DFT results

BEEF-vdW, on RPBE's structures predicts that the (111) facet of MgPtBi intermetallic (space group F-43m) has a ΔE_ads of H* (DFT, BEEF-vdW) of -0.17 eV, a ΔE_CH3* (BEEF-vdW) of 0.84 eV and a ΔE_H* − ΔE_CH3* (BEEF-vdW) of -1.01 eV.
BEEF-vdW, on RPBE's structures gives the (010) facet of ordered Ir2In1.5Ga0.5B (space group C2) a ΔE_ads of H* (DFT, BEEF-vdW) of -0.11 eV.